DFT results

We ran r2SCAN on lithium aluminum disulfide (P63/mmc, No. 194) (remark: without LO-TO splitting) and found that its top zone-centre optical mode is 670 cm-1.